[r2SCAN, from the optical spectrum] Au6Cs3Tl5 (space group Immm): ħω_p (Drude) = 3.06 eV
[r2SCAN, from the optical spectrum] AlN4Ta3 (space group Pm-3m): ħω_p (Drude) = 8.96 eV
[r2SCAN, from the optical spectrum] Hg2Pd5Y (space group I4/mmm): ħω_p (Drude) = 3.60 eV
[r2SCAN, from the optical spectrum] GeScTb (space group I4/mmm): ħω_p (Drude) = 2.27 eV
[PBEsol, from the optical spectrum] BaLa2O2 (space group I4/mmm), wavelength: 555, thickness: 200: ħω_p (Drude) = 2.13 eV
[r2SCAN, from the optical spectrum] MnRhSi (space group Pnma): ħω_p (Drude) = 3.27 eV
[r2SCAN, from the optical spectrum] W2AlSi3 (space group P4mm): ħω_p (Drude) = 3.56 eV
[r2SCAN, from the optical spectrum] N4Y3Zr2 (space group P-3m1): ħω_p (Drude) = 2.84 eV
[r2SCAN, from the optical spectrum] Ni4P3Sc (space group Pnma), wavelength: 633, thickness: 10: ħω_p (Drude) = 2.19 eV
[r2SCAN, from the optical spectrum] α-AlB4Lu: ħω_p (Drude) = 4.21 eV
[r2SCAN, from the optical spectrum] Pd8Se (space group I4/mmm): ħω_p (Drude) = 3.96 eV
[r2SCAN, from the optical spectrum] CTiV2 (space group Cmmm): ħω_p (Drude) = 3.92 eV
[r2SCAN+rVV10, from the optical spectrum] PrCu2Si2 (space group I4/mmm): ħω_p (Drude) = 5.30 eV
[PBEsol, from the optical spectrum] Pt5B2 (space group C2/c), wavelength: 633, thickness: 10: ħω_p (Drude) = 5.00 eV
[r2SCAN, from the optical spectrum] B6Na (space group Pm-3m), wavelength: 1240, thickness: 10: ħω_p (Drude) = 4.98 eV
[r2SCAN, from the optical spectrum] Hf6Ni16Ge7 (space group Fm-3m): ħω_p (Drude) = 2.20 eV
[r2SCAN+rVV10, from the optical spectrum] Ag11La3 (space group Immm): ħω_p (Drude) = 3.56 eV
[r2SCAN, from the optical spectrum] ordered NbW0.5Mo0.5 (space group Fm-3m): ħω_p (Drude) = 8.17 eV
[r2SCAN+rVV10, from the optical spectrum] SrSc2O2 (space group I4/mmm): ħω_p (Drude) = 2.78 eV
[r2SCAN, from the optical spectrum] Al4Fe5 (space group I4/mmm): ħω_p (Drude) = 5.02 eV
[r2SCAN, from the optical spectrum] Fe5CoGa2 (space group P-4m2): ħω_p (Drude) = 6.09 eV
[r2SCAN+rVV10, from the optical spectrum] Pd3SbSn2 (space group Cmcm): ħω_p (Drude) = 5.60 eV
[r2SCAN+rVV10, from the optical spectrum] Ta5W3 (space group P4/mmm): ħω_p (Drude) = 6.98 eV
[r2SCAN+rVV10, from the optical spectrum] C4N3Zr8 (space group P4332): ħω_p (Drude) = 2.61 eV